DFT results

Au1 Sn1 Y1, film with its surfaces parallel to the (10-10) planes, about 8 Å thick, with Al for the outermost Sn
functional: DFT (PBE)
average nearest-neighbor distance: 2.756 angstrom
thickness excluding van der Waals radii: 7.172 angstrom
separation between a replacement atom and the closest atom in the rest of the thin film: 2.485 angstrom

C1 Hf1 O1 Sr1 (11-20) surface (space group R3m), 5.2 Å film
functional: DFT (PBE)
average nearest-neighbor distance: 2.227 angstrom
slab thickness between the outermost nuclei: 4.154 angstrom
shortest nearest-neighbor distance: 2.140 angstrom

rock-salt ZrN (space group Fm-3m), (001) surface, 18.2 Å film
functional: DFT (PBEsol)
average nearest-neighbor distance: 2.237 angstrom
slab thickness between the outermost nuclei: 16.03 angstrom
shortest nearest-neighbor distance: 2.146 angstrom

ordered In0.5Ga0.5N (11-20) surface (space group R-3m), 7.8 Å film
functional: r2SCAN meta-GGA
average nearest-neighbor distance: 2.092 angstrom
slab thickness between the outermost nuclei: 6.550 angstrom
shortest nearest-neighbor distance: 2.016 angstrom

lithium metaniobate, film with its surfaces parallel to the (0001) planes, about 9 Å thick, with K for the outermost Li
functional: DFT-LDA
average nearest-neighbor distance: 1.957 angstrom
thickness excluding van der Waals radii: 9.515 angstrom
separation between a replacement atom and the closest atom in the rest of the thin film: 2.426 angstrom

GaInAlN3 (space group C2/m), (100) surface, 7.5 Å film
functional: DFT (PBEsol)
average nearest-neighbor distance: 2.008 angstrom
slab thickness between the outermost nuclei: 6.935 angstrom
shortest nearest-neighbor distance: 1.914 angstrom

4H-Ag (space group P63/mmc), (0001) surface, 7.0 Å film
functional: DFT (PBEsol)
average nearest-neighbor distance: 2.852 angstrom
slab thickness between the outermost nuclei: 4.640 angstrom
shortest nearest-neighbor distance: 2.852 angstrom

CoNiSi4 (space group Pmmn), (100) surface, 5.7 Å film
functional: DFT (PBE)
average nearest-neighbor distance: 2.314 angstrom
slab thickness between the outermost nuclei: 3.913 angstrom
shortest nearest-neighbor distance: 2.298 angstrom